At the HSE06 level, the tetragonal Zr8Bi (001) surface in I4/mmm, tetragonal (t_film = 6.3 Å) (remark: doubtful: it includes the strain energy of another functional's geometry) shows a γ_surf of 1.48 J m-2.

According to PET-OMat-S (machine-learned potential), the hexagonal Y3MnAl3Ge2 (10-10) surface in P-62m, hexagonal (t_film = 11.9 Å) (remark: not the ground state) has a γ_surf of 1.17 J m-2.